First-principles data

wurtzite GaN, substitutional Pd impurity at the Ga site (PdGa), charge +1, spin 1, about C3v symmetry, nucleus: Ga with 4 N at 1.93 to 2.00 Å, 3.23 Å from the atom with the most spin, mean of 3 alike by r²SCAN on HSE06 geometries (remark: the isotropic part lacks core polarization; in a test radical the isotropic part was over 25% off the all-electron value) -> isotropic hyperfine parameter a(⁶⁹Ga) 8.44 MHz, anisotropic part (A∥ − a_iso)/2 of the ⁶⁹Ga hyperfine interaction 1.41 MHz